Calculated properties

crystal & symmetry & system & theory & remark & ionisation energy [eV] \\
\hline
monoclinic Ca$_2$Ta$_2$O$_7$ & C2/m, No. 12 & (1 1 0) slab, 16.3 Å film & AM05 & - & 6.21 \\
monoclinic CdHg$_2$Te$_3$ & Cc, No. 9 & (0 1 0) slab, 13.8 Å film & DFT-r2SCAN & - & 5.16 \\
Rb2TiF5 & Immm & (010) surface, 15.8 Å film & DFT-HSE06 & - & 3.60 \\
Sc$_2$Se$_3$ & - & point defect Y$_{Sc}$ in a sheet, 1 in 14 & r²SCAN+rVV10 & - & 6.71 \\
Mg2AgAlS4 & I-42m & (100) surface, 14.2 Å film & r²SCAN+rVV10 & - & 6.52 \\
AlAsSiS & - & point defect Ga$_{Al}$ in a sheet, 1 in 12 & DFT-PBEsol & doubtful & 5.62 \\
rhombohedral GaSF & R3m, No. 160 & nanosheet, 2 layers & DFT-r2SCAN & doubtful & 4.10 \\
orthorhombic BeHgS$_2$ & Pna2$_1$, No. 33 & (1 0 0) slab, 9.6 Å film & HSE12s & - & 6.70 \\
trigonal Ca$_2$SnTe$_3$ & P-3m1, No. 164 & (10-10) slab, 11.6 Å film & DFT-r2SCAN & - & 3.81 \\
MgZnSe2 & Pmc21 & (010) surface, 14.2 Å film & MS0 & - & 6.02 \\
Y2CF2 & - & (11-20) film, about 7 Å thick (on the ordered crystal's own axes), with Sc for the outermost Y & optB88-vdW & - & 4.18 \\
GaAlN2 & Pna21 & (010) surface, 6.3 Å film & DFT-PBEsol & - & 5.90 \\
rhombohedral RbIrTe$_2$ & R-3m, No. 166 & (11-20) slab, 10.3 Å film & DFT-PBEsol & - & 3.35 \\
orthorhombic CaZrO$_3$ & Cmcm, No. 63 & (0 1 0) slab, 5.2 Å film & TASK & - & 2.92 \\
trigonal KLi$_2$AcBi$_2$ & P-3m1, No. 164 & (11-20) slab, 4.9 Å film & DFT-HSE06 & - & 3.61 \\
CuAsO$_2$ & - & nanosheet & TM & - & 4.51 \\
VMoNbS$_6$ & - & nanosheet & DFT-r2SCAN & - & 6.00 \\
trigonal HfP$_2$O$_6$F$_2$ & P-3m1, No. 164 & nanosheet, 1 layer & r²SCAN+D3(BJ) & - & 8.31 \\
tetragonal Sr$_2$ScO$_3$F & P4/nmm, No. 129 & (1 0 0) slab, 8.0 Å film & DFT-HSE06 & - & 5.41 \\
NbAsO5 & P4/n & (100) surface, 13.2 Å film & MS0 & - & 8.12 \\
β-TeI & - & nanosheet, 1 layer & rev-vdW-DF2 & - & 5.96 \\
ScAlO$_3$ perovskite & - & (1 0 0) slab, 10.4 Å film & r²SCAN+D3(BJ) & - & 6.76 \\
RbSrCl3 & Pnma & (001) surface, 7.6 Å film & r²SCAN+SOC & - & 6.95 \\
NaAlP2Se6 & - & sheet & DFT-PBEsol & - & 6.15 \\
tetragonal BaSrW$_2$O$_8$ & I-4m2, No. 119 & (1 0 0) slab, 7.8 Å film & r²SCAN+rVV10 & - & 7.52 \\
tetragonal KInTe$_2$ & I4/mcm, No. 140 & (1 0 0) slab, 17.1 Å film & DFT-r2SCAN & - & 5.63 \\
double perovskite Cs$_2$AgAuCl$_6$ & I4/mmm, No. 139 & (1 0 0) slab, 14.4 Å film & DFT (LDA) & - & 6.43 \\
CdHg2Se3 & Cc & (010) surface, 13.0 Å film & DFT-HSE06 & - & 5.84 \\
Na4CdAs2 & R-3m & (11-20) surface, 5.1 Å film & DFT-r2SCAN & - & 3.25 \\
trigonal RaCoO$_6$At & P312, No. 149 & (11-20) slab, 10.4 Å film & DFT-r2SCAN & - & 5.59 \\
orthorhombic Sr$_3$GeO & Pnma, No. 62 & (1 0 0) slab, 7.1 Å film & r²SCAN+D3(BJ)-ATM & - & 2.00 \\
monoclinic SnTaNbO$_6$ & Cm, No. 8 & (0 1 0) slab, 5.8 Å film & HSEsol & - & 7.56 \\